SrZn2Cl2F4 (Cm) by AM05 (remark: doubtful: it includes the strain energy of another functional's geometry) → ΔH_mix relative to SrZn2F6 (C2/m) and SrZn2Cl6 (C2/m) 32.59 meV/atom